| compound | space group | system | functional | remark | result |
|---|---|---|---|---|---|
| C2H6Cl5SeTa | Cmc21, #36 | shear strain of +1.12% between the [001] and [100] directions | HSE06+D3(BJ) | doubtful: the cell may not be fully relaxed | calculated minimum direct band gap 3.248 eV |
| vanadium tetraphosphide | C2/c, #15 | - | PET-MAD-S 1.6 (machine-learned potential) | - | mean atomic volume 15.7 Å3/atom |
| WMoPd4 | P4/mmm, #123 | - | MACE-MPA-0 (machine-learned potential) | - | mean atomic volume 15.5 Å3/atom |
| Rb2SeI6 | Fm-3m, #225 | - | PET-MAD-S 1.6 (machine-learned potential) | - | mean atomic volume 41.8 Å3/atom |